Simulation summary

Nb3W2Mo2 (space group P-1, triclinic) was studied in r2SCAN, where its modulus of rigidity (G) equals 89.2 GPa, its modulus of elasticity equals 238 GPa, its Poisson coefficient equals 0.34, its density equals 12 g/cm3, its incompressibility K equals 241 GPa and its Ranganathan–Ostoja-Starzewski anisotropy index equals 0.52.
Within r2SCAN, Cr2SiB2 (space group Cmmm, orthorhombic) is found to have a ρλ product along the least favorable axis of 32.2 ×10⁻¹⁶ Ω m².
KSr3IrO6 (space group R-3c, rhombohedral) was studied in HSE06, where its theoretical direct gap Eg^dir equals 1.31 eV.
Within r²SCAN+U, FeV2O6 (space group P-1) is found to have an average Fe Bader charge of 1.62 e, an average V Bader charge of 2.32 e and an average O Bader charge of -1.04 e.
Ag3GeBr2F6 (space group C2/m, monoclinic) was studied in r2SCAN, where its absolute value of eQV_zz/h at the bromine nucleus equals 168 MHz and its frequency of the uppermost Br NQR line equals 84.4 MHz.
Within r²SCAN shifted to the HSE06 gap, Cu2U3S7 (space group P63, hexagonal) is found to have a refractive index at 589 nm (E ⊥ c) of 3.38 and a refractive index along the c axis at 589 nm of 3.13.
Within r2SCAN, ScMg4Pt15 (space group P4/mmm, tetragonal) is found to have a density of electronic states at εF of 0.87 per eV per atom.
Mg3AuZn2 (space group Cmmm, orthorhombic) was studied in r2SCAN, where its imaginary part of the interband dielectric function at 0.5 eV equals 76, its imaginary part of the interband dielectric function at 0.75 eV equals 54, its imaginary part of the interband dielectric function at 1 eV equals 63, its imaginary part of the interband dielectric function at 1.25 eV equals 55, its imaginary part of the interband dielectric function at 1.5 eV equals 29 and its imaginary part of the interband dielectric function at 2 eV equals 9.9.